We ran r²SCAN on monoclinic Ti₄Nb₂CN₅ [C2/m] and found that its density of states within about 0.4 eV of the Fermi level is 0.396 states/eV per atom.
When cubic ordered In₀.₂₅Ga₀.₇₅P [Pm3̄m] is calculated with MN12-SX (remark: doubtful: the k-mesh, or the interpolation on it, may be too coarse), the density of states within about 0.4 eV of the Fermi level is 0.396 states/eV per atom.